formula, case, functional, remark, kinetic energy of the reflected Xe [eV], share of its energy that the reflected Xe keeps [%], exit angle of the reflected Xe (from the normal) [degrees], scattering angle of the reflected Xe (from its incident direction) [degrees]
clean (111)-oriented platinum surface, "one impact of a neutral 4 eV Xe atom, θi = 45° from the normal, impact parameters b1 = 1.53 Å and b2 = 1.54 Å (both top-layer Pt), Ts = 0 K", r2SCAN molecular dynamics, "not checked against measurements; one trajectory, not a mean", 2.44, 61.0, 58, 78